First-principles data

Q: What does r2SCAN+rVV10 give for S2Se2TiZr in P-3m1, #164 (2 + 2 superlattice) (remark: doubtful: it includes the strain energy of another functional's geometry)?
A: The formation energy is -1.6 eV per atom.

Task: estimate the DFT-PBEsol result for C2NbTa in P-6m2, #187.
Answer: volume 11 Å³/atom

Q: What does PBE+D3(BJ) give for a sheet of GaInSeTe (two layers, turned 180°, Se over a hollow)?
A: The theoretical minimum direct energy gap is 1.076 eV.

Task: estimate the AM05 result for CoPd3S2Te2 in P3m1, #156.
Answer: volume 17 Å³/atom